First-principles data

We ran r2SCAN meta-GGA on Mn$_5$Co$_3$ (P4/mmm, no. 123) and found that its density is 7.68 g/cc, its E$_{hull}$ (compound itself excluded from the hull) is 78 meV/atom, its E$_{coh}$ per atom is 3.93 eV/atom and its total DOS at the Fermi energy is 0.55 per eV per atom. When LuPb2 (I4/mmm) is calculated with r2SCAN meta-GGA, the density is 11.68 g/cc, the E$_{hull}$ (compound itself excluded from the hull) is 164 meV/atom, the E$_{coh}$ per atom is 3.51 eV/atom and the total DOS at the Fermi energy is 0.86 per eV per atom. When Ti$_5$Se$_4$ (I4/m, no. 87) (non-spin-polarized) is calculated with r2SCAN meta-GGA, the density is 5.63 g/cc, the E$_{coh}$ per atom is 4.90 eV/atom and the total DOS at the Fermi energy is 0.744 per eV per atom. We ran r2SCANh on Ca$_8$Mg$_8$(NO$_4$)(AsO$_4$)$_7$F$_8$ (C2, no. 5) and found that its density is 3.76 g/cc and its E$_{hull}$ (compound itself excluded from the hull) is 29 meV/atom. We ran rev-vdW-DF2 on LaPSe$_4$ (P2$_1$/m, no. 11) and found that its density is 4.74 g/cc and its E$_{hull}$ (compound itself excluded from the hull) is 39 meV/atom. We ran r2SCAN meta-GGA on Ta$_6$Nb$_3$Ru (P2$_1$/m, no. 11) and found that its density is 13.91 g/cc, its E$_{hull}$ (compound itself excluded from the hull) is 27 meV/atom, its E$_{coh}$ per atom is 7.45 eV/atom and its total DOS at the Fermi energy is 1.08 per eV per atom. When BiMgO$_3$ (R3, no. 146) is calculated with r2SCAN meta-GGA, the density is 7.43 g/cc, the E$_{hull}$ (compound itself excluded from the hull) is 78 meV/atom and the E$_{coh}$ per atom is 4.26 eV/atom. When Na$_2$PdF$_5$ (C2/m, no. 12) is calculated with r2SCAN+rVV10, the density is 3.56 g/cc, the E$_{hull}$ (compound itself excluded from the hull) is 15 meV/atom and the E$_{coh}$ per atom is 3.68 eV/atom. When Mo27C (I4/mmm) (no spin) is calculated with r2SCAN meta-GGA, the density is 10.03 g/cc, the E$_{coh}$ per atom is 5.65 eV/atom and the total DOS at the Fermi energy is 0.648 per eV per atom. We ran r2SCAN meta-GGA on Bi$_4$P$_3$Te (Pm, no. 6) and found that its density is 7.70 g/cc, its E$_{hull}$ (compound itself excluded from the hull) is 146 meV/atom, its E$_{coh}$ per atom is 2.61 eV/atom and its total DOS at the Fermi energy is 0.34 per eV per atom. We ran r2SCAN meta-GGA on CaPt$_2$Al$_2$ (I4/mmm, no. 139) and found that its density is 8.62 g/cc, its E$_{hull}$ (compound itself excluded from the hull) is -25 meV/atom, its E$_{coh}$ per atom is 5.24 eV/atom and its total DOS at the Fermi energy is 0.39 per eV per atom. When scheelite-type CaMoO4 (I41/a) is calculated with r2SCAN+rVV10, the density is 4.34 g/cc, the E$_{hull}$ (compound itself excluded from the hull) is -204 meV/atom and the E$_{coh}$ per atom is 6.05 eV/atom. As measured, it has a density of 4.255 g/cm³ (tetragonal, X-ray density). We ran r2SCAN+rVV10 on metacinnabar (mercury sulfide) and found that its density is 7.54 g/cc, its E$_{hull}$ (compound itself excluded from the hull) is 42 meV/atom and its E$_{coh}$ per atom is 2.11 eV/atom. When it is measured, the density is 7.712 g/cm³ (metacinnabar, X-ray) and the cohesive energy is 95 kcal/mol (four-coordinate structure). We ran r2SCAN meta-GGA on LiCuIrO$_4$ (Imma, no. 74) and found that its density is 7.04 g/cc, its E$_{hull}$ (compound itself excluded from the hull) is 30 meV/atom, its E$_{coh}$ per atom is 4.53 eV/atom and its total DOS at the Fermi energy is 0.25 per eV per atom. We ran r2SCAN meta-GGA on Sm$_2$C$_2$Te (C2/c, no. 15) and found that its density is 6.96 g/cc, its E$_{hull}$ (compound itself excluded from the hull) is -63 meV/atom and its total DOS at the Fermi energy is 0.22 per eV per atom. When ordered K$_{0.5}$Na$_{0.5}$S (P$\bar{6}$2m, no. 189) is calculated with r2SCAN+rVV10, the density is 2.01 g/cc, the E$_{hull}$ (compound itself excluded from the hull) is 46 meV/atom and the E$_{coh}$ per atom is 3.09 eV/atom. We ran r2SCAN+rVV10 on AcIr$_2$In$_2$ (I4/mmm, no. 139) and found that its density is 12.37 g/cc, its E$_{hull}$ (compound itself excluded from the hull) is -24 meV/atom, its E$_{coh}$ per atom is 5.41 eV/atom and its total DOS at the Fermi energy is 0.71 per eV per atom. We ran r2SCAN meta-GGA on ordered Zr$_{0.5}$Ti$_{1.5}$C (P$\bar{3}$m1, no. 164) and found that its density is 4.99 g/cc, its E$_{hull}$ (compound itself excluded from the hull) is 78 meV/atom, its E$_{coh}$ per atom is 6.50 eV/atom and its total DOS at the Fermi energy is 0.55 per eV per atom. We ran r2SCAN meta-GGA on Sc$_3$Rh$_4$Zn (R$\bar{3}$m, no. 166) and found that its density is 8.13 g/cc, its E$_{hull}$ (compound itself excluded from the hull) is 5 meV/atom, its E$_{coh}$ per atom is 5.38 eV/atom and its total DOS at the Fermi energy is 0.27 per eV per atom. When SrCa(O2)2 (C2) is calculated with r2SCAN+rVV10, the density is 3.89 g/cc, the E$_{hull}$ (compound itself excluded from the hull) is 22 meV/atom and the E$_{coh}$ per atom is 4.77 eV/atom. When Ag2ZnSnS4 (I-4) is calculated with r2SCAN meta-GGA, the density is 4.77 g/cc, the E$_{hull}$ (compound itself excluded from the hull) is -12 meV/atom and the E$_{coh}$ per atom is 3.27 eV/atom. When it is measured, the density is 4.822 g/cm³ (pirquitasite, calculated from X-ray cell, X-ray diffraction). When Fe$_2$Ge$_3$O$_8$ (C2/m, no. 12) is calculated with r2SCAN+U, the density is 5.51 g/cc and the E$_{hull}$ (compound itself excluded from the hull) is 36 meV/atom. We ran r2SCAN meta-GGA on Hf$_{27}$Zr$_{26}$TaN$_{54}$ (P$\bar{1}$, no. 2) and found that its density is 10.59 g/cc, its E$_{hull}$ (compound itself excluded from the hull) is 55 meV/atom, its E$_{coh}$ per atom is 7.33 eV/atom and its total DOS at the Fermi energy is 0.31 per eV per atom. When VMoO$_2$ (R$\bar{3}$m, no. 166) is calculated with r2SCAN meta-GGA, the density is 7.47 g/cc, the E$_{hull}$ (compound itself excluded from the hull) is 544 meV/atom, the E$_{coh}$ per atom is 5.51 eV/atom and the total DOS at the Fermi energy is 0.17 per eV per atom. We ran r2SCAN+rVV10 on TmGaS$_3$ (Ama2, no. 40) and found that its density is 4.52 g/cc and its E$_{hull}$ (compound itself excluded from the hull) is 40 meV/atom. We ran r2SCAN meta-GGA on La6CoSn2 (Fm-3m) and found that its density is 6.73 g/cc, its E$_{hull}$ (compound itself excluded from the hull) is 10 meV/atom, its E$_{coh}$ per atom is 4.39 eV/atom and its total DOS at the Fermi energy is 0.63 per eV per atom. We ran r2SCAN+rVV10 on Sr$_3$In$_8$Sn$_3$ (Cm, no. 8) and found that its density is 6.35 g/cc, its E$_{hull}$ (compound itself excluded from the hull) is 30 meV/atom, its E$_{coh}$ per atom is 3.07 eV/atom and its total DOS at the Fermi energy is 0.40 per eV per atom. When strontium zirconium selenide (Pnma, no. 62) is calculated with r2SCAN meta-GGA, the density is 5.26 g/cc, the E$_{hull}$ (compound itself excluded from the hull) is 12 meV/atom and the E$_{coh}$ per atom is 4.90 eV/atom. When KScS2 (R-3m) is calculated with r2SCAN meta-GGA, the density is 2.68 g/cc and the E$_{coh}$ per atom is 4.72 eV/atom. When Ba$_3$Pt$_4$Bi$_4$ (Immm, no. 71) is calculated with r2SCAN meta-GGA, the density is 10.43 g/cc, the E$_{hull}$ (compound itself excluded from the hull) is 29 meV/atom, the E$_{coh}$ per atom is 4.22 eV/atom and the total DOS at the Fermi energy is 0.40 per eV per atom. We ran r2SCAN meta-GGA on cubic barium calcium tungstate and found that its density is 6.65 g/cc, its E$_{hull}$ (compound itself excluded from the hull) is -69 meV/atom and its E$_{coh}$ per atom is 6.18 eV/atom. When A15 Zr$_3$Hg is calculated with r2SCAN meta-GGA, the density is 9.04 g/cc, the E$_{hull}$ (compound itself excluded from the hull) is -70 meV/atom, the E$_{coh}$ per atom is 4.60 eV/atom and the total DOS at the Fermi energy is 0.73 per eV per atom.